Simulation summary

crystal & space group & functional & computed band gap [eV] \\
\hline
KCuSe & No. 129 & CAM-B3LYP & 4.14 \\